First-principles data

Within r²SCAN with spin–orbit coupling, Fe8GaZr3 (R3m) is found to have a magnetic anisotropy constant of -0.19 MJ/m³ and a magnetic anisotropy energy of -0.026 meV per magnetic atom.
FeRh2V (P4/mmm) was studied in r²SCAN with spin–orbit coupling, where its magnetic anisotropy constant equals -0.39 MJ/m³ and its magnetic anisotropy energy equals -0.065 meV per magnetic atom.
Ni4Rh3 (I4/mmm) was studied in r²SCAN with spin–orbit coupling, where its magnetic anisotropy constant equals 1.86 MJ/m³, its magnetic anisotropy energy equals 0.14 meV per magnetic atom, its magnetic anisotropy field equals 5.6 T, its magnetic hardness parameter equals 1.84 and its bound on the energy product equals 137 kJ/m³.
Cs3VCl6·4H2O (Immm) was studied in r²SCAN with spin–orbit coupling, where its magnetic anisotropy constant equals 0.00 MJ/m³ and its magnetic anisotropy energy equals 0.00 meV per magnetic atom.